Calculated properties

At the r2SCAN meta-GGA level, the 193Ir Mössbauer spectrum of Na4Pd3IrO8 (C2/m) shows a quadrupole splitting (Ir) of -5.23 mm/s, a field gradient Vzz (Ir) of -33.3 ×10²¹ V/m² and a field gradient's asymmetry (Ir) of 0.33.

According to r²SCAN+rVV10, the 197Au Mössbauer spectrum of Ag2AuGeSe4 (I-4) has a quadrupole splitting (Au) of -0.39 mm/s, a field gradient Vzz (Au) of -3.68 ×10²¹ V/m² and a field gradient's asymmetry (Au) of 0.00.

According to r2SCAN meta-GGA, the 193Ir nuclear gamma resonance (NGR) spectrum of AgIrPt₂ (R3̄m) has a quadrupole splitting (Ir) of 0.43 mm/s, a field gradient Vzz (Ir) of 2.79 ×10²¹ V/m² and a field gradient's asymmetry (Ir) of 0.00.

At the r2SCAN meta-GGA level, the 193Ir nuclear gamma resonance (NGR) spectrum of In₂IrRh (P4/mmm) shows a quadrupole splitting (Ir) of -0.32 mm/s, a field gradient Vzz (Ir) of -2.07 ×10²¹ V/m² and a field gradient's asymmetry (Ir) of 0.00.

According to r2SCAN meta-GGA, the 197Au nuclear gamma resonance (NGR) spectrum of AuTaZr (P4/nmm) has a quadrupole splitting (Au) of -1.65 mm/s, a field gradient Vzz (Au) of -15.6 ×10²¹ V/m² and a field gradient's asymmetry (Au) of 0.00.

At the r2SCAN meta-GGA level, the 197Au nuclear gamma resonance (NGR) spectrum of AuCaS₃Y (Cmcm) shows a quadrupole splitting (Au) of 1.71 mm/s, a field gradient Vzz (Au) of 14.7 ×10²¹ V/m² and a field gradient's asymmetry (Au) of 0.78.

At the r2SCAN meta-GGA level, the 197Au nuclear gamma resonance (NGR) spectrum of Au₄LaZn₉ (I4/mcm) shows a quadrupole splitting (Au) of 0.98 mm/s, a field gradient Vzz (Au) of 8.00 ×10²¹ V/m² and a field gradient's asymmetry (Au) of 0.98.

According to r2SCAN meta-GGA, the 197Au Mössbauer spectrum of LaAuSi (P-6m2) has a quadrupole splitting (Au) of 4.54 mm/s, a field gradient Vzz (Au) of 42.8 ×10²¹ V/m² and a field gradient's asymmetry (Au) of 0.00.

At the r2SCAN meta-GGA level, the 197Au nuclear gamma resonance (NGR) spectrum of AuBaSr (Pbca) shows a quadrupole splitting (Au) of -0.89 mm/s, a field gradient Vzz (Au) of -8.00 ×10²¹ V/m² and a field gradient's asymmetry (Au) of 0.52.

According to r2SCAN meta-GGA, the 197Au nuclear gamma resonance (NGR) spectrum of Au₂Mg₆Pd (P3̄m1) has a quadrupole splitting (Au) of -0.15 mm/s.

At the r2SCAN meta-GGA level, the 197Au Mössbauer spectrum of La2AgAu (P21/m) shows a quadrupole splitting (Au) of 1.22 mm/s, a field gradient Vzz (Au) of 10.5 ×10²¹ V/m² and a field gradient's asymmetry (Au) of 0.77.

According to r2SCAN meta-GGA, the 197Au Mössbauer spectrum of Mg2PdAu4 (I4/mmm) has a quadrupole splitting (Au) of 2.88 mm/s, a field gradient Vzz (Au) of 24.1 ×10²¹ V/m² and a field gradient's asymmetry (Au) of 0.89.

According to r2SCAN meta-GGA, the 193Ir nuclear gamma resonance (NGR) spectrum of B₂CoIrN₂Y₂ (P4̄m2) has a quadrupole splitting (Ir) of 4.21 mm/s, a field gradient Vzz (Ir) of 27.3 ×10²¹ V/m² and a field gradient's asymmetry (Ir) of 0.00.

At the r2SCAN meta-GGA level, the 197Au nuclear gamma resonance (NGR) spectrum of AuH₄Na₃ (Pmn2₁) shows a quadrupole splitting (Au) of -1.05 mm/s, a field gradient Vzz (Au) of -8.79 ×10²¹ V/m² and a field gradient's asymmetry (Au) of 0.89.

At the r2SCAN meta-GGA level, the 193Ir nuclear gamma resonance (NGR) spectrum of Ga₂Ir₂La₃ (Pbcm) shows a quadrupole splitting (Ir) of 6.19 mm/s, a field gradient Vzz (Ir) of 39.7 ×10²¹ V/m² and a field gradient's asymmetry (Ir) of 0.26.

At the r2SCAN meta-GGA level, the 193Ir nuclear gamma resonance (NGR) spectrum of As₂BaIr (Cmcm) shows a quadrupole splitting (Ir) of 1.07 mm/s, a field gradient Vzz (Ir) of 6.63 ×10²¹ V/m² and a field gradient's asymmetry (Ir) of 0.54.

At the r2SCAN meta-GGA level, the 193Ir nuclear gamma resonance (NGR) spectrum of Ba₈IrPd₃ (C222) shows a quadrupole splitting (Ir) of 0.36 mm/s, a field gradient Vzz (Ir) of 2.32 ×10²¹ V/m² and a field gradient's asymmetry (Ir) of 0.15.

According to r2SCAN meta-GGA, the 197Au nuclear gamma resonance (NGR) spectrum of Au₂S₂Y₇ (Imm2) has a quadrupole splitting (Au) of -2.38 mm/s, a field gradient Vzz (Au) of -20.2 ×10²¹ V/m² and a field gradient's asymmetry (Au) of 0.84.

At the r²SCAN+rVV10 level, the 193Ir nuclear gamma resonance (NGR) spectrum of IrNb₃S₈ (C2/m) shows a quadrupole splitting (Ir) of -1.85 mm/s, a field gradient Vzz (Ir) of -12.0 ×10²¹ V/m² and a field gradient's asymmetry (Ir) of 0.08.

According to r2SCAN meta-GGA, the 193Ir nuclear gamma resonance (NGR) spectrum of Ir₂TaTi₅ (P4̄m2) has a quadrupole splitting (Ir) of -0.70 mm/s, a field gradient Vzz (Ir) of -4.52 ×10²¹ V/m² and a field gradient's asymmetry (Ir) of 0.25.

According to r2SCAN meta-GGA, the 197Au Mössbauer spectrum of Ag7Au2In2Sn (Imm2) has a quadrupole splitting (Au) of -1.38 mm/s, a field gradient Vzz (Au) of -12.1 ×10²¹ V/m² and a field gradient's asymmetry (Au) of 0.69.

At the r2SCAN meta-GGA level, the 197Au nuclear gamma resonance (NGR) spectrum of AuTiV₂ (Ama2) shows a quadrupole splitting (Au) of 0.15 mm/s, a field gradient Vzz (Au) of 1.20 ×10²¹ V/m² and a field gradient's asymmetry (Au) of 0.99.

According to r2SCAN meta-GGA, the 193Ir nuclear gamma resonance (NGR) spectrum of Ir₂La₆Pt (P3̄1m) has a quadrupole splitting (Ir) of -0.44 mm/s, a field gradient Vzz (Ir) of -2.82 ×10²¹ V/m² and a field gradient's asymmetry (Ir) of 0.00.

According to r2SCAN meta-GGA, the 197Au Mössbauer spectrum of YCuAuSi2 (I-4m2) has a quadrupole splitting (Au) of -1.14 mm/s, a field gradient Vzz (Au) of -10.8 ×10²¹ V/m² and a field gradient's asymmetry (Au) of 0.00.